Calculated properties

RPBE on r²SCAN geometries run on ditantalum carbide (Ta2C) in P-3m1, No. 164, V solute, rich limits from the elemental reference phases or the onset of spontaneous vacancy formation, neglecting secondary compound phases (remark: not checked against measurements) finished: activation energy for interstitial diffusion at equilibrium under Ta-rich conditions, referenced to the most stable site = 7.78 eV, activation energy for interstitial diffusion at equilibrium under C-rich conditions, referenced to the most stable site = 8.77 eV
LAK on r²SCAN geometries run on amorphous InGaZnO_x (In/Ga/Zn molar ratio 1/3/2), O atom (bonded to 1 In and 2 Ga; 2.84 Å from the defect) at an O vacancy (charge 0; the missing O was bonded to 1 In and 2 Ga; nearest metals Ga at 1.6 Å, Ga at 1.8 Å, In at 2.5 Å, Ga at 3.0 Å and Zn at 3.2 Å) (remark: such values missed their lab check; a learned potential made the glass) finished: ¹⁷O NMR quadrupolar coupling parameter C_Q = 4.19 MHz
PBEsol run on IrAl(110)/O-terminated α-quartz SiO2(0001) coincidence interface with Co substituted on Al sites, areal solute density 1/1.27 nm⁻², commensurate 10:6 surface cells, θ = 0°, ε(SiO2) = 1.4%, -0.6% (remark: the same calculation in r2SCAN missed its lab check; an idealized interface, with no sites tried inside the SiO2; the partner has distorted; the conductor would break within itself first; the fracture surfaces are metastable; the bare oxygen-rich face may have a lower form) finished: Δ(2γ_int) per solute atom in the Rice-Wang model, solute on the IrAl fracture surface (negative = embrittling) = -0.39 eV
BEEF-vdW on rev-vdW-DF2 geometries run on fully OH-capped 4H-SiC(0001) surface, one OH per topmost Si, ordered monolayer of the silanetriol C6H7F9O3Si (O-H* + R-Si(OH)3 → O-Si(OH)2R* + H2O, R = 1H,1H,2H,2H-perfluorohexyl), 3.49 molecules/nm², 2 per cell (remark: this kind of calculation missed its lab check; on the hexagonally stacked one of this polytype's two terraces; such changes were mostly too negative; the silanes aren't cross-linked; the uncoated slab has two close forms, which differ in work function) finished: coating-induced vacuum level shift without band bending = 1.39 eV
HSE06 run on CdMg3Te4 in P-43m, No. 215, P substituting for Te (P_Te), alloy with ordered site occupancies (remark: not checked against measurements) finished: highest stable defect charge state = 1 e, minimum stable charge q_min = -1 e
HSE06 run on α-aluminum(III) oxide in R-3c, No. 167, C–Mg defect pair (C_O–Mg_Al), charge 0, spin 1/2, about C1 symmetry, nucleus: Al with 5 O at 1.85 to 1.98 Å and 1 C at 2.05 Å, 2.05 Å from the atom with the most spin (remark: the isotropic part lacks core polarization) finished: aluminum-27 A-tensor principal value closest to zero = 41.0 MHz, intermediate-magnitude principal component of A(²⁷Al) = 41.8 MHz, largest-magnitude principal value of the ²⁷Al hyperfine tensor = 63.3 MHz
r²SCAN + Landauer transport run on Mn substituting for Al at the Σ5 (210)[001] symmetric tilt grain boundary in CsCl-type NiAl, 2.73 solute atoms per nm² (remark: this method missed its lab check on pure metals' clean boundaries; what a magnetic solute adds depends strongly on the functional; may not be converged) finished: spin-up resistance-area product = 1.80 fΩ m², spin-down channel area-specific resistance = 1.91 fΩ m²
r2SCAN run on amorphous In-Zn mixed oxide with a molar In-to-Zn ratio of 1:5, Zn atom (bonded to 3 O; to 4 O without the defect; 2.74 Å from the defect) at an O vacancy with one H 2.7 Å away (charge -1; as H on metal; the missing O was bonded to 4 Zn; the metals nearest to the vacant site are Zn at 1.6 Å, Zn at 1.7 Å, Zn at 1.7 Å, Zn at 2.8 Å and Zn at 3.1 Å) (remark: not checked against measurements; a learned potential made the glass; metals trap two of the electrons, and in HSE06 such forms are almost never as stable as charge +1; without the cell's charged background, about 0.2 eV higher per unit of positive charge; with the core hole its sign may differ) finished: initial-state Zn 1s core-level binding energy shift relative to the Zn average in the defect-free film = 0.82 eV, initial-state contribution to the Zn 1s binding energy shift, referenced to the same atom with no defect present = 0.69 eV
ωB97M-V/SMD//B3LYP-D4 run on first transition structure for scission of the Si-O bond of Si(OSiH3)(OH)2-OSiH3, a molecular model of SiO2, by the F⁻ ion in water, 1 further explicit water, etchant at 1 mol/L, associative path; at this point: Si-F forms finished: WBI of the Si–O bond to the leaving group = 0.68, IAO net charge q(Si) of the central atom = 1.90 e, IAO charge on the leaving O = -1.02 e, WBI of the forming Si–F bond = 0.21
HSE06 ΔSCF on r²SCAN+rVV10 geometries run on (101)-oriented α-cristobalite SiO2 with a single-silanol surface concentration of 4.9 × 10¹⁴ cm⁻², Mn atom (in C3MnO3; bonded to 3 C, and to 2 O of the surface) of the adsorbed product of the step O-H* + Mn(MeCp)(CO)3 → O-Mn(CO)3* + MeCpH, adsorbate coverage of 0.61 per nm² (remark: its lab check passed, but had no case like this; its calibration, in a metal, may not carry over; the product may have lower forms; less sure for a transition metal in a compound) finished: Mn 2p3/2 BE (vs. E_vac of the adsorbate-free surface, one-point calibration to experiment) = 646.84 eV
r2SCAN run on N-decorated V_O near the interface of amorphous Al2O3 on ZnO(11-20), 0.5 Å into the a-Al2O3 from interface 1 (remark: one site in one model; one charge is only metastable; the glass itself may hold the carrier; includes a wider rearrangement of the stack; the same calculation in HSE06 missed its lab check) finished: thermodynamic charge transition level ε(+2/+1) referenced to the ZnO valence band maximum = 0.02 eV
HSE06+D3(BJ)//r²SCAN+rVV10 run on a 4-atom Au cluster on monolayer 1T-SnS2, lowest form found, unreacted with the surface (remark: the same calculation in r2SCAN+rVV10 missed its lab check; rests on an intact structure that is metastable against reacting with the surface) finished: cluster binding energy per atom vs. separated adatoms on the surface (positive = bound) = 0.81 eV
G0W0@ωB97X-D3(BJ)//ωB97X-D3(BJ) run on gaseous AuCl(CNMe), name: chloro(methyl isocyanide)gold (remark: not checked against measurements) finished: E_B of occupied level 1 (numbered from the HOMO, degenerate levels grouped) = 9.5 eV, E_B of occupied level 2 (numbered from the HOMO, degenerate levels grouped) = 10.0 eV, E_B of occupied level 3 (numbered from the HOMO, degenerate levels grouped) = 11.2 eV, E_B of occupied level 4 (numbered from the HOMO, degenerate levels grouped) = 11.6 eV, E_B of occupied level 5 (numbered from the HOMO, degenerate levels grouped) = 12.0 eV, E_B of occupied level 6 (numbered from the HOMO, degenerate levels grouped) = 14.3 eV
optB86b-vdW on r²SCAN geometries run on AlOs in Pm-3m, No. 221, K substituting for Os (K_Os) (remark: not checked against measurements) finished: defect formation energy of dissolved K, chemical potentials fixed by bulk K and bulk Os = 5.03 eV
PBEsol on HSE06 geometries run on α-quartz germanium(IV) oxide in P3_121, No. 152, Al–N defect pair (Al_Ge–N_O), charge 0, spin 1, about C1 symmetry, nucleus: N with 1 Ge at 1.88 Å and 1 Al at 1.97 Å, part of the defect and with the most spin finished: ¹⁴N Fermi contact hyperfine constant = 18.5 MHz, nitrogen-14 anisotropic hyperfine parameter (A∥ − a)/2 = -20.1 MHz, C_Q(¹⁴N) = -3.55 MHz, spin-up minus spin-down electron count in the atom's Voronoi cell = 1.701 electrons
r2SCAN run on amorphous Ga-Zn mixed oxide with a molar Ga-to-Zn ratio of 1:1, H atom (of a hydroxyl; nearest O at 0.967 and 2.52 Å; its O has Ga at 1.87 Å (which has 4 O), Zn at 2.04 Å (4 O)) at an O vacancy holding two H (charge +2; as one H on metal and a hydroxyl; the missing O was bonded to 2 Ga and 1 Zn; nearest metals Zn at 1.7 Å, Ga at 1.8 Å, Ga at 3.0 Å, Ga at 3.1 Å and Ga at 3.6 Å) (remark: such values missed their lab check, which had only other elements; a learned potential made the glass; includes a lasting rearrangement of the glass) finished: ²H quadrupolar coupling constant (C_Q) = 0.300 MHz, electric field gradient asymmetry parameter = 0.06
PBE0-D3(BJ) on r²SCAN+rVV10 geometries run on HfAl2O5 glass, reaction Al-O + H2 → Al-H + H-O of one molecule with one Al-O bond, one scissile bond of 1.66 Å selected for a low-lying transition state, with 4 O around the target Al and 2 Al around the leaving O, whose other bond is at 139° to it (remark: a learned potential made the glass) finished: theoretical supercell bandgap at the Γ point prior to insertion of the molecule = 6.43 eV, theoretical cell bandgap at the Γ point with the molecule adjacent, prior to reaction = 6.51 eV
rev-vdW-DF2 on r²SCAN+rVV10 geometries run on one P atom on free-standing 1H-MoS2 monolayer containing one O_S substitution in the upper S sublayer, landing site when arriving from above (remark: bonds of the sheet break open) finished: magnetic moment from the integrated net spin density = 1 Bohr magnetons
r2SCAN run on amorphous In-Ga mixed oxide with a molar In-to-Ga ratio of 1:2, O atom (bonded to 3 In; 3.08 Å from the defect) at an O vacancy holding one H (charge +1; as H on metal; the missing O was bonded to 3 In and 1 Ga; nearest metals Ga at 1.9 Å, In at 2.1 Å, In at 2.3 Å, In at 2.7 Å and In at 3.6 Å) (remark: not checked against measurements; a learned potential made the glass; without the cell's charged background, about 0.2 eV higher per unit of positive charge; with the core hole its sign may differ) finished: initial-state O 1s core-level binding energy shift relative to the O average in the defect-free film = 0.01 eV, initial-state contribution to the O 1s binding energy shift, referenced to the same atom with no defect present = 0.05 eV
PBEsol run on RuSi in Pm-3m, randomly placed F atoms on Ru sites, 6.1 per 100 lattice sites, or 12% of the Ru sites (remark: many defects may have changed form on relaxing) finished: typical F–F nearest-neighbor distance = 3.40 angstrom, typical shortest F–Ru distance for each F atom = 2.63 angstrom, typical shortest F–Si distance for each F atom = 1.79 angstrom, typical Ru–Ru nearest-neighbor distance = 2.87 angstrom, typical shortest Ru–Si distance for each Ru atom = 2.45 angstrom, typical Si–Si nearest-neighbor distance = 2.82 angstrom
r2SCAN run on diamond cubic elemental silicon in Fd-3m, No. 227, Bi-vacancy complex (Bi_Si–V_Si), lowest-energy configuration for each charge state (remark: the spin is unsure) finished: P_min (q = +1, E_F at VBM), lowest principal value of the elastic dipole tensor P_ij (P > 0 for expansion) = -4.8 eV, intermediate principal double-force moment of the defect (elastic dipole, positive = expansive), charge +1, Fermi level at the top of the valence band = 1.5 eV, most positive principal value of the elastic dipole tensor for charge state +1, Fermi level pinned at the VBM (positive for an expansive defect) = 6.4 eV
r2SCAN run on Al3Ru2 in I4/mmm, No. 139, vacancy-mediated migration of Pt, Pt substituting for Al together with an Al vacancy as the initial state, whose lowest-energy solute-vacancy complex places Pt on an Ru site (remark: not checked against measurements; the host rearranges differently round the pair and the lone vacancy) finished: vacancy–solute binding energy, positive for attraction = 0.82 eV
HSE06 run on N on O's site near the interface of amorphous Al2O3 on amorphous In3GaZn2O8, 0.1 Å into the amorphous In3GaZn2O8 from interface 1, at a site bonded to 1 Al + 1 Ga + 1 In (remark: one site in one model; its depth differs with its charge) finished: M_tot (spin) for charge state +2 = 1 Bohr magnetons, closest-neighbor bond length of the N atom, to O, charge state +2 = 1.312 angstrom, Q(N) from IAO analysis, charge state +2 = -0.29 e, maximum Hirshfeld spin moment on a single atom (N), charge state +2 = 0.57 Bohr magnetons
r²SCAN+rVV10//rev-vdW-DF2 run on Mo(HCl)(NH2)Cl4_ads → Mo(NH2)Cl4_ads + HCl_ads on Mo2N(001) (β phase, Mo/N surface termination) (remark: this method puts whole depositions too far uphill; may include the slab's own magnetism) finished: ΔE_r (each adsorbed species calculated separately) = -2.00 eV